triclinic IrBaO5 (P-1, no. 2) by HSE06 -> computed VBM–CBM gap 1.45 eV
rhombohedral ZrMn2CaO6 (R3, no. 146) by HSE06 -> computed VBM–CBM gap 1.43 eV
monoclinic MnVTi4 (C2/m, no. 12) by r2SCAN -> computed VBM–CBM gap 0.00 eV
orthorhombic PaAgBa2S5 (Cmc21, no. 36) by r2SCAN+rVV10 -> computed VBM–CBM gap 0.95 eV
Na3SbSe3 (P213) by HSE06 -> computed VBM–CBM gap 2.71 eV
monoclinic Sr2ZnO6H6 (P21/c, no. 14) by HSE06 -> computed VBM–CBM gap 5.46 eV
monoclinic Ce2TlNaTe4 (P2/m, no. 10) by HSE06 -> computed VBM–CBM gap 1.36 eV
MgV2O6 (C2/c) by HSE06 -> computed VBM–CBM gap 4.44 eV